Simulation summary

[DFT (r2SCAN)] zinc-blende Ge0.5Si0.5 (F-43m, no. 216), Sn_Si defect, ordered model, neutral: d(Sn–Ge) for the 4 closest Ge atoms = 2.58 Å, Sn–Ge bond-stretching force constant (4 nearest Ge neighbours) = 7.6 eV/Å²